r2SCAN+D3(BJ) predicts that CaCu2SiS4 (space group I-42m) has a low-frequency dielectric constant of 10.1.

GAM predicts that rhombohedral TaWMoAs3 (space group R3, no. 146) (remark: doubtful: it relaxed to a cell whose proportions differ from the given one's by over 8%) has a heat of formation of 0.17 eV per atom.

DFT-PBEsol predicts that tetragonal TaIr2Ga (space group I4/mmm, no. 139) has a V/N of 14.8 Å³ per atom.

DFT-PBEsol gives rhombohedral Ga7NP3Bi3 (space group R3m, no. 160) a N(E) within ~0.4 eV of E_F of 0.221 states/eV per atom.

PET-OMAD-S+D3(BJ) (machine-learned potential) gives cubic TiOsIrAl (space group F-43m, no. 216) a polycrystalline longitudinal elastic wave velocity v_l of 5.582 km/s, a polycrystalline shear wave velocity of 3.158 km/s and a Θ_D (elastic) of 439.4 K.

DFT-r2SCAN predicts that triclinic Ca4ZnHg3As4 (space group P1, no. 1) has a V/N of 25.0 Å³ per atom.

DFT-PBEsol predicts that rhombohedral tellurium trioxide (space group R-3c, no. 167) (-1.6% equibiaxial strain in (10-10)) has an E_strain of 5.090 meV/atom and a mean in-plane stress σ_∥ (positive = tensile) of -4.412 GPa.

DFT-r2SCAN gives SnZrSiGeO7 (space group P1) a harmonic average of the effective mass of holes over crystal directions of 2.024 mₑ.

GFN1-xTB (tight binding) predicts that trigonal Ti5MoN6 (space group P-3m1, no. 164) (remark: without LO-TO splitting) has an ω_max(Γ) of 417 cm⁻¹.

SG4 predicts that La2SbTe (space group R-3m) has a V/N of 32.9 Å³ per atom.

r2SCAN+rVV10+SOC predicts that tetragonal Zr3ZnAl2 (space group P4/mmm, no. 123) has a V/N of 18.8 Å³ per atom.

DFT-r2SCAN gives trigonal CaMn2As2 (space group P-3m1, no. 164) (+3% (0001) biaxial strain, out-of-plane dimension fixed) (remark: not the ground state) a N(E) within ~0.2 eV of E_F of 0.201 states/eV per atom, a spin polarization near the Fermi level of -60.39 %, a largest on-site spin moment of 4.527 μ_B, an E_strain of 17.14 meV/atom and a mean in-plane stress σ_∥ (positive = tensile) of 3.909 GPa.

DFT-HSE06 predicts that Al2CO (space group P-4m2) has a calculated lowest direct bandgap of 2.331 eV and a harmonic average of the effective mass of holes over crystal directions of 0.657 mₑ.

SevenNet-l3i5 (machine-learned potential) predicts that tetragonal Pb2CuO2F2 (space group I4/mmm, no. 139) has a V/N of 15.2 Å³ per atom.

DFT-PBEsol gives WP4 (space group C2/c) a V/N of 16.0 Å³ per atom.

PET-OMat-S+D3(BJ) (machine-learned potential) predicts that triclinic CdAlInSeTe3 (space group P1, no. 1) has a Voigt–Reuss–Hill shear modulus of 17.22 GPa, an E_VRH of 43.17 GPa, a maximum zone-centre phonon frequency ω_max of the modelled cell of 341.5 cm⁻¹, a ΔE_mix vs. P1 CdAl2SeTe3 and P1 CdIn2SeTe3 of -4.435 meV/atom, a Poisson's ratio (Voigt–Reuss–Hill average) of 0.254 and a polycrystalline longitudinal elastic wave velocity v_l of 3.107 km/s.